Computed values

With HSE06+SOC, we obtain for the InxGa1−xAs (x = 0.8125)–In0.8125Ga0.1875As0.6875P0.3125 heterointerface, (001) orientation, at the in-plane lattice constant of InP a ΔEc (In0.8125Ga0.1875As0.6875P0.3125 relative to In0.8125Ga0.1875As) of 0.147 eV, a ΔEv (In0.8125Ga0.1875As relative to In0.8125Ga0.1875As0.6875P0.3125) of 0.160 eV, a calculated band gap Eg of In0.8125Ga0.1875As of 0.421 eV and a calculated band gap Eg of In0.8125Ga0.1875As0.6875P0.3125 of 0.728 eV.

Calculations on the CdS–InP heterointerface, (110) orientation, at the in-plane lattice constant of InP with HSE06+SOC (remark: this method failed a lab check: barrier for electrons) yield a ΔEc (InP relative to CdS) of 0.208 eV. When the interface of CdS with InP is measured, the conduction band offset is 0.56 eV (InP's edge is the higher).

Calculations on GaP/Al0.375Ga0.625P on Al0.375Ga0.625P(001) with HSE06+SOC yield a ΔEc (Al0.375Ga0.625P relative to GaP) of -0.188 eV, a ΔEv (GaP relative to Al0.375Ga0.625P) of 0.233 eV, a calculated band gap Eg of GaP of 2.19 eV and a calculated band gap Eg of Al0.375Ga0.625P of 2.24 eV.

With HSE06+SOC, we obtain for In0.875Ga0.125As/In0.75Ga0.25As on InAs(001) a ΔEc (In0.75Ga0.25As relative to In0.875Ga0.125As) of 0.0113 eV, a ΔEv (In0.875Ga0.125As relative to In0.75Ga0.25As) of -0.0420 eV, a calculated band gap Eg of In0.875Ga0.125As of 0.256 eV and a calculated band gap Eg of In0.75Ga0.25As of 0.226 eV.

With HSE06+SOC, we obtain for In0.5625Ga0.4375As/In0.25Al0.25Ga0.5As on InP(001) a ΔEc (In0.25Al0.25Ga0.5As relative to In0.5625Ga0.4375As) of 0.378 eV, a ΔEv (In0.5625Ga0.4375As relative to In0.25Al0.25Ga0.5As) of 0.0656 eV, a calculated band gap Eg of In0.5625Ga0.4375As of 0.601 eV and a calculated band gap Eg of In0.25Al0.25Ga0.5As of 1.04 eV.

With HSE06+SOC, we obtain for Al0.125Ga0.875As/Al0.1875Ga0.8125As on GaAs(001) a ΔEc (Al0.1875Ga0.8125As relative to Al0.125Ga0.875As) of 0.0579 eV, a ΔEv (Al0.125Ga0.875As relative to Al0.1875Ga0.8125As) of 0.0370 eV, a calculated band gap Eg of Al0.125Ga0.875As of 1.44 eV and a calculated band gap Eg of Al0.1875Ga0.8125As of 1.53 eV.

With HSE06+SOC, we obtain for the InxAl1−xSb (x = 0.6875)–InxAl1−xSb (x = 0.625) heterointerface, (001) orientation, at the in-plane lattice constant of In0.9375Al0.0625Sb a ΔEc (In0.625Al0.375Sb relative to In0.6875Al0.3125Sb) of 0.0579 eV, a ΔEv (In0.6875Al0.3125Sb relative to In0.625Al0.375Sb) of 0.0169 eV, a calculated band gap Eg of In0.6875Al0.3125Sb of 0.489 eV and a calculated band gap Eg of In0.625Al0.375Sb of 0.564 eV.

With HSE06+SOC, we obtain for Si/Ge on Si0.75Ge0.25(110) a ΔEc (Ge relative to Si) of 0.338 eV, a ΔEv (Si relative to Ge) of -0.958 eV, a calculated band gap Eg of Si of 1.05 eV and a calculated band gap Eg of Ge of 0.432 eV. Experimentally, the interface of Si with Ge has a conduction band offset of 0.24 eV (in size, 298 K, n-Ge on p-Si heterojunction, capacitance-voltage) and a valence band offset of 0.83 eV (Ge's edge is the higher, (100) face, pseudomorphic, strained Ge on Si substrate, X-ray photoelectron spectroscopy).

Calculations on the Ge–Si1−xGex (x = 0.4375) heterointerface, (001) orientation, at the in-plane lattice constant of Si with HSE06+SOC yield a ΔEc (Si0.5625Ge0.4375 relative to Ge) of -0.244 eV, a ΔEv (Ge relative to Si0.5625Ge0.4375) of 0.606 eV, a calculated band gap Eg of Ge of 0.455 eV and a calculated band gap Eg of Si0.5625Ge0.4375 of 0.816 eV.

Calculations on the Ge–Si1−xGex (x = 0.71875) heterointerface, (110) orientation, at the in-plane lattice constant of Si0.1875Ge0.8125 with HSE06+SOC yield a ΔEc (Si0.28125Ge0.71875 relative to Ge) of 0.0233 eV, a ΔEv (Ge relative to Si0.28125Ge0.71875) of 0.263 eV, a calculated band gap Eg of Ge of 0.662 eV and a calculated band gap Eg of Si0.28125Ge0.71875 of 0.949 eV.

With HSE06+SOC, we obtain for the MgS–ZnS heterointerface, (001) orientation, at the in-plane lattice constant of Zn0.5Mg0.5S a ΔEc (ZnS relative to MgS) of -0.319 eV, a ΔEv (MgS relative to ZnS) of -1.05 eV, a calculated band gap Eg of MgS of 4.55 eV and a calculated band gap Eg of ZnS of 3.18 eV.

Calculations on the ZnxCd1−xTe (x = 0.3125)–Zn0.75Cd0.0625Mg0.1875Te heterointerface, (001) orientation, at the in-plane lattice constant of Zn0.375Cd0.625Te with HSE06+SOC yield a ΔEc (Zn0.75Cd0.0625Mg0.1875Te relative to Zn0.3125Cd0.6875Te) of 0.351 eV, a ΔEv (Zn0.3125Cd0.6875Te relative to Zn0.75Cd0.0625Mg0.1875Te) of 0.0520 eV, a calculated band gap Eg of Zn0.3125Cd0.6875Te of 1.40 eV and a calculated band gap Eg of Zn0.75Cd0.0625Mg0.1875Te of 1.81 eV.

Calculations on the Si1−xGex (x = 0.75)–Si0.65625Ge0.21875Sn0.125 heterointerface, (110) orientation, at the in-plane lattice constant of Si0.25Ge0.75 with HSE06+SOC yield a ΔEc (Si0.65625Ge0.21875Sn0.125 relative to Si0.25Ge0.75) of -0.292 eV, a ΔEv (Si0.25Ge0.75 relative to Si0.65625Ge0.21875Sn0.125) of 0.113 eV, a calculated band gap Eg of Si0.25Ge0.75 of 0.943 eV and a calculated band gap Eg of Si0.65625Ge0.21875Sn0.125 of 0.764 eV.

With HSE06+SOC, we obtain for the In0.3125Al0.6875As0.6875P0.1875Sb0.125–InAs1−xPx (x = 0.625) heterointerface, (001) orientation, at the in-plane lattice constant of In0.5625Al0.4375As a ΔEc (InAs0.375P0.625 relative to In0.3125Al0.6875As0.6875P0.1875Sb0.125) of -0.711 eV, a ΔEv (In0.3125Al0.6875As0.6875P0.1875Sb0.125 relative to InAs0.375P0.625) of 0.0567 eV, a calculated band gap Eg of In0.3125Al0.6875As0.6875P0.1875Sb0.125 of 1.61 eV and a calculated band gap Eg of InAs0.375P0.625 of 0.953 eV.

Calculations on the In0.875Al0.125As0.375P0.625–InxAl1−xP (x = 0.9375) heterointerface, (001) orientation, at the in-plane lattice constant of InP with HSE06+SOC yield a ΔEc (In0.9375Al0.0625P relative to In0.875Al0.125As0.375P0.625) of 0.0934 eV, a ΔEv (In0.875Al0.125As0.375P0.625 relative to In0.9375Al0.0625P) of 0.169 eV, a calculated band gap Eg of In0.875Al0.125As0.375P0.625 of 1.22 eV and a calculated band gap Eg of In0.9375Al0.0625P of 1.48 eV.

Calculations on the Si1−xGex (x = 0.25)–Si1−xGex (x = 0.375) heterointerface, (001) orientation, at the in-plane lattice constant of Si with HSE06+SOC yield a ΔEc (Si0.625Ge0.375 relative to Si0.75Ge0.25) of 0.0479 eV, a ΔEv (Si0.75Ge0.25 relative to Si0.625Ge0.375) of -0.127 eV, a calculated band gap Eg of Si0.75Ge0.25 of 0.935 eV and a calculated band gap Eg of Si0.625Ge0.375 of 0.856 eV.

Calculations on the β-Ga2O3–β-AlInxGa1−xO3 (x = 0.25) heterointerface, (010) orientation, at the in-plane lattice constant of β-Al0.5In0.5GaO3 with a dielectric-dependent hybrid+SOC yield a ΔEc (β-AlIn0.25Ga0.75O3 relative to β-Ga2O3) of 0.622 eV, a calculated band gap Eg of β-Ga2O3 of 4.80 eV and a calculated band gap Eg of β-AlIn0.25Ga0.75O3 of 5.53 eV.

Calculations on the In0.5Al0.1875Ga0.3125P–GaAs heterointerface, (001) orientation, at the in-plane lattice constant of GaAs with HSE06+SOC yield a ΔEc (GaAs relative to In0.5Al0.1875Ga0.3125P) of -0.294 eV, a ΔEv (In0.5Al0.1875Ga0.3125P relative to GaAs) of -0.562 eV, a calculated band gap Eg of In0.5Al0.1875Ga0.3125P of 2.16 eV and a calculated band gap Eg of GaAs of 1.30 eV.

With HSE06+SOC, we obtain for In0.4375Al0.3125Ga0.25P/Ge on Ge(110) (remark: this method failed a lab check: barrier for electrons) a ΔEc (Ge relative to In0.4375Al0.3125Ga0.25P) of -0.271 eV.

Calculations on the BaZrO3–PbSnO3 heterointerface, (001) orientation, at the in-plane lattice constant of Ba0.5Pb0.5HfO3 with a dielectric-dependent hybrid+SOC (remark: this method failed a lab check: barrier for electrons) yield a ΔEc (PbSnO3 relative to BaZrO3) of -1.56 eV.

With HSE06+SOC, we obtain for the InAs1−xSbx (x = 0.875)–InxAl1−xSb (x = 0.9375) heterointerface, (001) orientation, at the in-plane lattice constant of In0.9375Al0.0625Sb (remark: a layer has next to no gap) a ΔEc (In0.9375Al0.0625Sb relative to InAs0.125Sb0.875) of 0.248 eV, a ΔEv (InAs0.125Sb0.875 relative to In0.9375Al0.0625Sb) of 0.00781 eV, a calculated band gap Eg of InAs0.125Sb0.875 of -0.0626 eV and a calculated band gap Eg of In0.9375Al0.0625Sb of 0.193 eV.

Calculations on the BaZrxTi1−xO3 (x = 0.5)–BaZrO3 heterointerface, (001) orientation, at the in-plane lattice constant of BaZrO3 with a dielectric-dependent hybrid+SOC (remark: this method failed a lab check: barrier for electrons) yield a ΔEc (BaZrO3 relative to BaZr0.5Ti0.5O3) of 0.885 eV.

With HSE06+SOC, we obtain for the Si1−xGex (x = 0.71875)–Si1−xGex (x = 0.5625) heterointerface, (110) orientation, at the in-plane lattice constant of Si0.75Ge0.25 a ΔEc (Si0.4375Ge0.5625 relative to Si0.28125Ge0.71875) of -0.0396 eV, a ΔEv (Si0.28125Ge0.71875 relative to Si0.4375Ge0.5625) of 0.170 eV, a calculated band gap Eg of Si0.28125Ge0.71875 of 0.685 eV and a calculated band gap Eg of Si0.4375Ge0.5625 of 0.815 eV.

Calculations on the GaAs1−xPx (x = 0.125)–In0.1875Al0.8125As0.3125P0.6875 heterointerface, (001) orientation, at the in-plane lattice constant of GaAs0.3125P0.6875 with HSE06+SOC yield a ΔEc (In0.1875Al0.8125As0.3125P0.6875 relative to GaAs0.875P0.125) of -0.389 eV, a ΔEv (GaAs0.875P0.125 relative to In0.1875Al0.8125As0.3125P0.6875) of 0.762 eV, a calculated band gap Eg of GaAs0.875P0.125 of 1.57 eV and a calculated band gap Eg of In0.1875Al0.8125As0.3125P0.6875 of 1.94 eV.